First-principles data

[r2SCAN meta-GGA] hexagonal zinc monoxide in #186, Be replacing Zn at the I_2 fault, (0001) plane,, charge state 0 (remark: not checked against measurements): segregation energy at the site closest to the fault plane (negative = bound) = 0.025 eV, ΔE_seg (most favorable site near the fault, negative = segregation favored) = 0.000 eV, change in fault energy per 1% of sites, estimated for a dilute random solid solution = -1.4 mJ/m²
[BEEF-vdW on rescaled rev-vdW-DF2 geometries] Sn_Ni in the outermost plane of δ-Ni2Si(100) (Ni termination), shortest axis b, longest axis c (remark: the same calculation in rev-vdW-DF2 missed its lab check on pure metals): segregation energy E_seg with respect to the same type of site at a depth of 4.4 Å (negative if this site is favoured) = -3.63 eV
[PBEsol on r²SCAN geometries] Hf in P63/mmc, Hf vacancy at the I2 stacking fault on (0001) (remark: not checked against measurements; the reference site may not be converged): segregation energy at the site closest to the fault plane (negative = bound) = 0.051 eV, ΔE_seg (most favorable site near the fault, negative = segregation favored) = -0.007 eV
[r2SCAN meta-GGA] cubic iridium in #225, substitutional S solute on the Ir site at a coherent (111) twin boundary (remark: not checked against measurements; a lower structure may be missing): segregation energy at the site closest to the fault plane (negative = bound) = -0.204 eV
[HSE06 on r²SCAN geometries] hexagonal indium mononitride in #186, sulfur on a nitrogen site at an I1-type (0001) stacking fault, charge state +1 (remark: not checked against measurements): dopant segregation energy at the site closest to the fault plane, taken from the side of the polar fault with the lower dopant energy, negative values meaning segregation is favored = 0.006 eV, dopant segregation energy at the most favorable site near the fault, taken from the side of the polar fault with the lower dopant energy, negative values meaning segregation is favored = -0.034 eV
[RPBE on r²SCAN geometries] hexagonal elemental ruthenium in #194, sulfur on a ruthenium site at an I1-type (0001) stacking fault (remark: not checked against measurements; a lower structure may be missing): segregation energy at the site closest to the fault plane (negative = bound) = -0.346 eV
[RPBE on r²SCAN geometries] cubic copper in #225, He interstitial at the (111) CTB (remark: not checked against measurements): segregation energy at the lowest-energy site in the fault (negative = bound) = -0.031 eV
[PBEsol on r²SCAN geometries] cubic nickel monoaluminide in #221, Ni_Al at the (110) APB, R = 1/2[1-11], after in-plane sliding away from the ideal structure (remark: not checked against measurements; the reference site may not be converged): segregation energy at the site closest to the fault plane (negative = bound) = -0.191 eV
[r2SCAN meta-GGA] cubic carborundum in #216, substitutional Sb solute on the Si site at a coherent (111) twin boundary, ortho-twin, in the +1 charge state (remark: not checked against measurements): dopant segregation energy at the site closest to the fault plane, taken from the side of the polar fault with the lower dopant energy, negative values meaning segregation is favored = 0.078 eV, dopant segregation energy at the most favorable site near the fault, taken from the side of the polar fault with the lower dopant energy, negative values meaning segregation is favored = -0.002 eV
[r2SCAN meta-GGA] GaN in P63mc, Sn on N's site at the I2 stacking fault on (0001), charge -1 (remark: not checked against measurements): dopant segregation energy at the site closest to the fault plane, taken from the side of the polar fault with the lower dopant energy, negative values meaning segregation is favored = -0.054 eV
[r²SCAN+rVV10 on rescaled rev-vdW-DF2 geometries] Cl_Ti defect 2.2 Å below the Ti(0001) surface, relaxed Cl position: off-site (remark: the same calculation in rev-vdW-DF2 missed its lab check on pure metals; magnetic, but relaxed without spin; a whole plane shifted sideways, so it may depend on the slab's size; metastable, as a structure with a displaced host atom lies lower; reference state: a whole plane shifted sideways, so it may depend on the slab's size): segregation energy E_seg with respect to the same type of site at a depth of 4.5 Å (negative if this site is favoured) = -0.33 eV
[r2SCAN meta-GGA] cubic molybdenum in #229, Ti_Mo at the unstable stacking fault along the 1/2[11-1] slip path on (112) (remark: not checked against measurements): segregation energy at the site closest to the fault plane (negative = bound) = 0.102 eV, ΔE_seg (most favorable site near the fault, negative = segregation favored) = 0.081 eV
[r2SCAN meta-GGA] cubic elemental tantalum in #229, substitutional Ni solute on the Ta site at a coherent (112) twin boundary, after in-plane rigid-body translation from the ideal configuration (remark: not checked against measurements): segregation energy at the site closest to the fault plane (negative = bound) = 0.009 eV
[RPBE on r²SCAN geometries] cubic scandium trialuminide in #221, substitutional Fe solute on the Al site at a coherent (111) twin boundary (remark: not checked against measurements): segregation energy at the site closest to the fault plane (negative = bound) = -0.094 eV
[HSE06 on r²SCAN geometries (VASP)] BP in F-43m, Se on P's site at the coherent twin boundary on (111), a rotation twin, charge +1 (remark: not checked against measurements; uncertain by about 0.005 eV from the potential step across the fault): dopant segregation energy at the site closest to the fault plane, taken from the side of the polar fault with the lower dopant energy, negative values meaning segregation is favored = 0.012 eV, dopant segregation energy at the most favorable site near the fault, taken from the side of the polar fault with the lower dopant energy, negative values meaning segregation is favored = -0.004 eV
[r2SCAN meta-GGA] cubic ruthenium monoaluminide in #221, Ga_Ru at the (110) APB, R = 1/2[1-11], after in-plane sliding away from the ideal structure (remark: not checked against measurements; the reference site may not be converged): segregation energy at the site closest to the fault plane (negative = bound) = 0.153 eV, ΔE_seg (most favorable site near the fault, negative = segregation favored) = -0.005 eV